Calculated properties

Q: What does RPBE give for Cu self-diffusion along the coincidence interface of Cu(111) with Si-terminated 3C-SiC(111) (matched at 13:9 surface cells, rotated by 13.9°, SiC strained by -1.4% and -1.4%) (remark: the same calculation in r2SCAN missed its lab check; an idealized interface)?
A: The Q ∥ [-101] (incl. any defect formation) is 1.41 eV, the Q ∥ [1-21] (incl. any defect formation) is 1.41 eV and the activation energy in the easiest direction minus the bulk value is -0.28 eV.

Task: estimate the PBEsol result for antipolar Pbca ZrO2 doped with 12.5 cat.% Ce that successively fills adjacent cation planes perpendicular to the b axis of the polar phase (stress-free, Zr28Ce4O64 cell).
Answer: shortest axis of the pseudocubic unit cell 5.084 Å, second-longest pseudocubic lattice parameter 5.124 Å and longest pseudocubic lattice parameter 5.276 Å

Task: estimate the rev-vdW-DF2//r²SCAN+rVV10 result for the reaction Hf(OiPr)* + iPrOH(g) → Hf(OiPr)2* + H* (on O) at a top Hf atom (originally bonded to 6 O) on clean monoclinic HfO2(-111) surface (1.31 nm² cell) (remark: not checked against measurements).
Answer: ΔE_rxn for the ligand-uptake step -1.48 eV

Task: estimate the RPBE//rev-vdW-DF2 result for the reaction Ru(chd)(CO)2* → Ru(chd)(CO)* + CO* on Ru(10-15) (chd: 1,3-cyclohexadiene) (remark: the top lies below the separated reactants or products).
Answer: activation energy from the adsorbed reactant -0.02 eV

Task: estimate the r²SCAN-D4//ωB97X-D3(BJ) result for the gas-phase dissociative ionization e⁻ + Me2S → SMe⁺ + CH3 + 2 e⁻ (parent molecule: dimethyl sulfide) (remark: not checked against measurements).
Answer: thermodynamic energy threshold E_thr at 0 K 11.93 eV

Task: estimate the a mean-field microkinetic model on rev-vdW-DF2 (worse than guessing on published processes) result for thermal ALD of CoSi2 on Si-terminated CoSi2(111) from Co(acac)3, then Si2H6 (doses: 10 Pa for 2 s then 100 Pa for 10 s, with 5 s purges, acac: acetylacetonate) (remark: this model missed its lab check; growth from the precursor alone may be false; the model has no sink for the precursor's carbon, so any that stays limits growth; no growth of CoSi2, with solid SiO2 favoured; that may be false, as this functional puts deposition too far uphill).
Answer: net growth per cycle of cobalt at a deposition temperature of 100 °C 0.00 atoms/nm² and net growth per cycle of silicon at a deposition temperature of 100 °C 0.00 atoms/nm²

Task: estimate the HSE06 on r²SCAN geometries result for an In atom (bonded to 6 O; 2.69 Å from the defect) at interstitial H (charge -1; as a hydroxyl; nearest metals Zn at 2.0 Å, In at 2.4 Å, In at 2.7 Å, In at 2.7 Å and In at 3.0 Å) in amorphous InZnO_x (In/Zn = 1/1) (remark: such values missed their lab check, which had only other elements; a learned potential made the glass; metals trap two of the electrons, and in HSE06 such forms are almost never as stable as charge +1).
Answer: QCC C_Q for In-115 -196 MHz

Task: estimate the ωB97X-D3(BJ) result for the reactant complex (RC) for the ligand-exchange reaction MoO2I2 + Al(CH3)2Cl → MoO2ClI + Al(CH3)2I in the gas phase (singlet).
Answer: molar entropy at 298 K and 1 bar referenced to the isolated reactants -188.8 J/(mol K), O···Al separation in the additional bonding contact between the reactants 1.91 Å, O–Al Mayer BO (additional inter-reactant bond) 0.53 and Σq_Hirshfeld (atoms of reactant 1) 0.12 e

Task: estimate the rev-vdW-DF2 result for C2H4 adsorbed on Ru/Si-terminated CsCl-type RuSi(110).
Answer: zero-point energy change on adsorption (ΔZPE) 0.07 eV, q_Bader(ads) -0.10 e, ΔΦ upon adsorption (1 adsorbate per 0.97 nm²) -0.44 eV and highest harmonic wavenumber of the adsorbate 3111 cm^-1

Task: estimate the optB88-vdW//rev-vdW-DF2 result for the surface reaction SiF4_ads → SiF3_ads + F_ads on NiSi(111), Ni/Si termination (remark: not checked against measurements).
Answer: reaction energy at infinite separation of the adsorbed species -1.06 eV

Q: What does r²SCAN-D4/SMD//B3LYP-D4 with no outer waters give for the aqueous half-reaction [VOF2(OH)(H2O)2] + H⁺ + e⁻ ⇌ [VOF2(H2O)3] (remark: the same calculation in ωB97M-V/SMD missed its lab check; the method's mean absolute error on like measurements is 0.26 V)?
A: The E° vs SHE is 0.36 V.

Task: estimate the r2SCAN result for an O atom (neighbours Ga at 1.84 Å (which has 4 O), Ga at 1.86 Å (4 O), Zn at 2.06 Å (4 O); 3.56 Å from the defect) at an O vacancy holding one H (charge -1; as H on metal; the missing O was bonded to 2 In, 1 Ga and 1 Zn; nearest metals Ga at 1.8 Å, Zn at 1.9 Å, In at 2.3 Å, In at 3.5 Å and In at 3.6 Å) in amorphous InGaZnO4 (cooled at 270 K/ps) (remark: such values missed their lab check; a learned potential made the glass; metals trap two of the electrons, and in HSE06 such forms are almost never as stable as charge +1; includes a lasting rearrangement of the glass).
Answer: ¹⁷O QCC (C_Q) 4.20 MHz and η (EFG) 0.57

Task: estimate the CCSD(T)//ωB97X-D3(BJ) result for the gas-phase dissociative ionization e⁻ + AsH2(vinyl) → AsH(vinyl)⁺ + H + 2 e⁻ (remark: not checked against measurements).
Answer: thermodynamic energy threshold E_thr at 0 K 11.11 eV

Task: estimate the ωB97M-V//ωB97X-D3(BJ) result for gas-phase fragmentation of the RuCl2Br2⁻ anion to RuCl2Br⁻ and atomic bromine (remark: not checked against measurements).
Answer: ΔE_diss(0 K) 2.09 eV

Task: estimate the rev-vdW-DF2 result for CH3CHC adsorbed on N/Ti-terminated TiN(100).
Answer: q_Bader(ads) -0.19 e, ΔΦ upon adsorption (1 adsorbate per 1.07 nm²) 0.10 eV and highest harmonic wavenumber of the adsorbate 3006 cm^-1

Q: What does CCSD(T)//ωB97X-D3(BJ) give for the gas-phase dissociative ionization e⁻ + WCl2(OH) → WCl(OH)⁺ + Cl + 2 e⁻ (remark: not checked against measurements)?
A: The thermodynamic energy threshold E_thr at 0 K is 11.69 eV.

Q: What does r2SCAN give for an O atom (bonded to 2 In and 1 Zn at 1.88 to 2.07 Å) in a-InGaZnO (In:Ga:Zn = 2:1:1) (defect-free, quenched sample 5) (remark: such values missed their lab check; a learned potential made the glass)?
A: The ¹⁷O QCC (C_Q) is 4.69 MHz and the η (EFG) is 0.34.

Q: What does rev-vdW-DF2 give for the band of the Hf-N stretch of N bonded to two C and Hf (mixed with the rock of CH3 bonded to N; 2 modes per cell) at the reacting site after the step O-H* + Hf(NMe2)4 → O-Hf(NMe2)3* + HNMe2 on Ge(100)-(2×1), with one OH and one H on each dimer, and every OH on the same side of the row (1.3 nm² cell) (remark: not checked against measurements; the product may have lower forms)?
A: The IIR per cell (E ⊥ surface) is 8.9 km/mol.

Task: estimate the optB86b-vdW result for a bilayer van der Waals heterostructure of HfS2 on ZrS2 with parallel AbC BcA stacking (sites lettered from the bottom, anions in capitals, strained to a common lattice) (remark: not checked against measurements; sensitive to the choice of valence shells).
Answer: energy difference ΔE from the AbC AbC configuration 26.59 meV per unit cell and vertical separation between the closest atomic planes of neighboring layers 3.088 Å

Task: estimate the r²SCAN+rVV10 result for Ag adatom on freestanding h-BN monolayer with a B vacancy, biaxially stretched by 2% (where it lands) (remark: this method missed its lab check).
Answer: perpendicular distance from the mid-plane of the sheet 1.35 Å

Q: What does PBE0-D4//rev-vdW-DF2 give for the sublimation 1/2 Ga2(C8H14BO)2(tBu)4(s) → GaBC16H32O(g) (C8H14BO has SMILES [O-]B1C2CCCC1CCC2) (molecular crystal, space group P1, 1 formula unit per primitive cell) (remark: the same calculation in rev-vdW-DF2 missed its lab check on differences between like compounds)?
A: The vibrationless sublimation energy Δ_subE at 0 K is 157.8 kJ/mol and the enthalpy of sublimation at 298 K, estimated as the static sublimation energy minus 2RT is 152.8 kJ/mol.

Q: What does PBEsol + Boltzmann transport with electron-phonon scattering give for face-centered cubic gold (remark: the same calculation in r2SCAN missed its lab check on Hall coefficients for a constant mean free path)?
A: The ordinary RH at 295 K (low-field limit, negative if electron-like) is -0.720 ×10⁻¹⁰ m³/C and the 295 K carrier Hall mobility (phonon scattering only) is 31 cm² V⁻¹ s⁻¹.

Task: estimate the r2SCAN result for the germanium-carbon pair (Ge_Si–C_Si) in beta-silicon nitride (charge +1, C1 symmetry, local vibrational mode: the 2nd highest of 2).
Answer: vibrational frequency in the harmonic approximation 1228 cm^-1 and harmonic frequency with ¹³C substituted for ¹²C at the defect C atom 1198 cm^-1

Task: estimate the ωB97X-D3(BJ) result for the gas-phase oxygen transfer Ru(chd)(CO)2 + N2O → RuO(chd)(CO)2 + N2 (chd: 1,3-cyclohexadiene) (remark: a species has a lower, rearranged form).
Answer: ΔSr(T = 298 K, P = 1 bar) 6.7 J/(mol K) and ΔZPE of reaction -7.5 kJ/mol

Task: estimate the DD-RSH-CAM result for a tin-for-titanium substitution in rutile titania (remark: not converged with the cell's size; a charge may not be stable).
Answer: (2+/+) charge transition level above the VBM 0.15 eV and (2+/+) charge transition level below the CBM 3.93 eV

Q: What does r²SCAN+rVV10 give for a rutile TiO2/SiO2 (101) superlattice (2 and 1 cation planes in turn, stress-free, space group P21/c) (remark: not checked against measurements)?
A: The O contribution to the valence band maximum is 0.99, the proportion of the conduction band edge derived from titanium states is 0.87 and the proportion of the conduction band edge derived from oxygen states is 0.11.

Q: What does DD-PBE0 on HSE06 geometries give for Zn on In's site in bixbyite In2O3 (Ia-3) (charge +1, spin 1, on the In site with 6 O at a mean 2.19 Å, about C2 symmetry, nucleus: In with 6 O at 2.14 to 2.21 Å, 2.16 Å from the atom with the most spin, mean of 2 alike) (remark: a lower, rearranged state exists; the isotropic part lacks core polarization)?
A: The ¹¹⁵In isotropic hyperfine constant is -66.8 MHz and the axial component of the ¹¹⁵In hyperfine tensor, (A∥ − a_iso)/2 is -1.76 MHz.

Task: estimate the PBE0-D3(BJ) result for the gas-phase reaction WOBr4 → WOBr3 + Br.
Answer: bond dissociation enthalpy (BDE) at 298 K 208.7 kJ/mol and reaction entropy change at 298 K, 1 bar 158 J/(mol K)

Q: What does ωB97M-V//r²SCAN+rVV10 give for the reaction Al(Me2amd)* + F* + H(Me2amd)(g) → Al(Me2amd)2* + HF(g) (Me2amd = N,N'-dimethylacetamidinate) at a top Al atom (originally bonded to 3 O and 3 F) on F-terminated α-Al2O3(0001) (15.3 F/nm²) (1.37 nm² cell) (remark: not checked against measurements)?
A: The ΔE_rxn for the ligand-uptake step is 0.47 eV.

Q: What does RPBE at r²SCAN's lattice give for the nitrogen-bismuth pair (N_i–Bi_Si) in diamond cubic silicon (Fd-3m) (charge +1, Cs symmetry)?
A: The average N–Si bond length (3 bonds of the defect N, 64-site supercell, single k-point) is 1.745 Å.

Task: estimate the dielectric-dependent range-separated hybrid r²SCAN result for W on B's site in free-standing monolayer h-BN (remark: the conduction band edge is a weakly bound state; such values missed their lab check).
Answer: (2+/+) charge transition level below the CBM 7.84 eV, donor ionization energy (+/0) 5.21 eV and (0/-) charge transition level below the CBM 1.43 eV

Q: What does optB88-vdW//rev-vdW-DF2 give for the loss of one H atom from adsorbed SiH(CH3)2 to the Ni(111) surface, leaving Si(CH3)2* and H* (remark: the same calculation in rev-vdW-DF2 missed its lab check)?
A: The activation energy from the adsorbed reactant is 0.02 eV.